Calculated properties

Pb₃CdZr₅ (P6₃/mcm, hexagonal) by r²SCAN => electrons per atom (filled shells, Zr 4d) 3.2, band centre from the Fermi level (filled shells, Zr 4d) -1.48 eV, electrons per atom (filled shells, Cd 4d) 9.9, band centre from the Fermi level (filled shells, Cd 4d) -9.28 eV, electrons per atom (filled shells, Pb 6s) 1.5, band centre from the Fermi level (filled shells, Pb 6s) -9.14 eV
AuAgCuMg (P4/nmm, tetragonal) by r²SCAN => electrons per atom (filled shells, Cu 3d) 9.8, band centre from the Fermi level (filled shells, Cu 3d) -2.81 eV, electrons per atom (filled shells, Ag 4d) 9.9, band centre from the Fermi level (filled shells, Ag 4d) -5.02 eV, electrons per atom (filled shells, Au 5d) 9.8, band centre from the Fermi level (filled shells, Au 5d) -5.04 eV
CeMg2TiN4 (Pmn21) by r²SCAN => electrons per atom (filled shells, Ce 5d) 1.9, band centre from the valence band top (filled shells, Ce 5d) -2.65 eV, electrons per atom (filled shells, Ce 4f) 0.9, band centre from the valence band top (filled shells, Ce 4f) -1.22 eV, electrons per atom (filled shells, Ti 3d) 2.3, band centre from the valence band top (filled shells, Ti 3d) -2.28 eV
PtTlF₆ (R3̄, rhombohedral) by r²SCAN => electrons per atom (filled shells, Tl 6s) 1.3, band centre from the valence band top (filled shells, Tl 6s) -2.68 eV, electrons per atom (filled shells, Tl 6p) 0.4, band centre from the valence band top (filled shells, Tl 6p) -4.65 eV, electrons per atom (filled shells, Pt 5d) 7.4, band centre from the valence band top (filled shells, Pt 5d) -3.51 eV
AsPO₅ (C2/c, monoclinic) by r²SCAN => electrons per atom (filled shells, O 2p) 4.9, band centre from the valence band top (filled shells, O 2p) -2.89 eV
Ba2InGe (P21/m) by r²SCAN => electrons per atom (filled shells, Ba 5p) 6.0, band centre from the valence band top (filled shells, Ba 5p) -13.96 eV, electrons per atom (filled shells, In 5s) 1.5, band centre from the valence band top (filled shells, In 5s) -4.94 eV, electrons per atom (filled shells, In 5p) 2.6, band centre from the valence band top (filled shells, In 5p) -1.49 eV
Al₄Ga₃Ba (P4/mmm, tetragonal) by r²SCAN => electrons per atom (filled shells, Ba 5p) 5.9, band centre from the Fermi level (filled shells, Ba 5p) -13.87 eV, electrons per atom (filled shells, Ga 4s) 1.1, band centre from the Fermi level (filled shells, Ga 4s) -7.10 eV, electrons per atom (filled shells, Ga 4p) 2.6, band centre from the Fermi level (filled shells, Ga 4p) -3.38 eV
Nb4Mn5Al (P4/mmm) by r²SCAN => electrons per atom (filled shells, Nb 4d) 4.3, band centre from the Fermi level (filled shells, Nb 4d) -2.72 eV, electrons per atom (filled shells, Mn 3d) 5.8, band centre from the Fermi level (filled shells, Mn 3d) -2.31 eV, electrons per atom (filled shells, Al 3p) 2.6, band centre from the Fermi level (filled shells, Al 3p) -3.53 eV